Computed values

Sr₄Hf₃GeO₁₂ in P1̄, (001) face by DFT-r2SCAN → surface energy 1.3 J/m²
Bi₈NiIn₃Nb₄O₂₈ in P1, (011̄) face by DFT-r2SCAN → surface energy 0.6 J/m²
LiNbO3-type zinc metastannate in R3c, (101̄4) face by DFT-r2SCAN (remark: may be polar) → surface energy 1.7 J/m²
NbSi in Pnma, (110) face by DFT-r2SCAN → surface energy 1.7 J/m²
Y₂Te₂S in Fddd, (001) face by r2SCAN+rVV10 → surface energy 0.5 J/m²
LaHgGa in P6̄m2, (112̄2) face by DFT-r2SCAN → surface energy 0.8 J/m²
SrTi₇Al₂₄ in P4/mmm, (001) face by DFT-r2SCAN → surface energy 1.3 J/m²
SrMg2N2 in P-3m1, (0001) surface by r2SCAN+rVV10 → surface energy 1.2 J/m²
TiSi2O6 in C2/c, (20-1) surface by r2SCAN+rVV10 → surface energy 1.5 J/m²
Fe₅Sn in C2/m, (310) face by DFT-r2SCAN → surface energy 1.9 J/m²
BaZnGaF₇ in P2₁/c, (102̄) face by DFT-r2SCAN → surface energy 0.4 J/m²
WAl₃₁ in Pm3̄m, (100) face by DFT-r2SCAN → surface energy 1.1 J/m²
CdGa10O16 in R3m, (0001) surface by DFT-r2SCAN → surface energy 0.9 J/m²
CuHg₂AlSe₄ in I4̄, (103) face by r2SCAN+rVV10 → surface energy 0.5 J/m²
ZrNiIr in Imma, (100) face, non-spin-polarized by DFT-r2SCAN → surface energy 2.3 J/m²
Ca₃₅NbN₁₂Te₁₈ in P1, (21̄0) face by r2SCAN+rVV10 → surface energy 0.7 J/m²
Ti₈FeCu₃ in P4/mmm, (106) face, non-spin-polarized by DFT-r2SCAN → surface energy 2.1 J/m²
CoNi3Ge4 in P21/m, (012) surface, no spin by RPBE → surface energy 1.1 J/m²
cesium lead bromide (CsPbBr₃) in Pnma, (110) face by r2SCAN+rVV10 (remark: perhaps lowered by a distortion) → surface energy 0.3 J/m²
Mg₄Mn₅Te₃O₁₈ in P1̄, (012) face by DFT-r2SCAN → surface energy 1.1 J/m²
La₄PtO₈ in C2/m, (201) face by r2SCAN+U+rVV10 → surface energy 1.0 J/m²
LaAg₄In₃(SeO₄)₈ in C2/m, (101̄) face by DFT-r2SCAN → surface energy 0.3 J/m²
BaTeS₃ in Pnma, (011) face by r2SCAN+rVV10 → surface energy 0.3 J/m²
Fe3Co2 in I4/mmm, (112) surface by DFT-r2SCAN → surface energy 2.9 J/m²
Zn₁₇VW₁₈N₃₆ in P3̄m1, (0001) face by DFT-r2SCAN → surface energy 1.7 J/m²
Sn4OF6 in P212121, (011) surface by DFT-r2SCAN → surface energy 0.2 J/m²
Ta₂Cr₃Si in P6₃/mmc, (101̄1) face, non-spin-polarized by r2SCAN+rVV10 → surface energy 3.8 J/m²
Zr₂CuGa₃ in Cm, (010) face by DFT-r2SCAN → surface energy 1.7 J/m²
Zr₄Cu₂O in Fd3̄m, (311) face by r2SCAN+rVV10 → surface energy 2.2 J/m²
Ba₇CaPt₈Te₈O₄₈ in P312, (101̄1) face by DFT-r2SCAN (remark: may be polar) → surface energy 1.1 J/m²
AgCrHfS₄ in Imma, (110) face by DFT-r2SCAN → surface energy 0.6 J/m²
Ti₂WB₂ in P4/mbm, (211) face by DFT-r2SCAN → surface energy 3.1 J/m²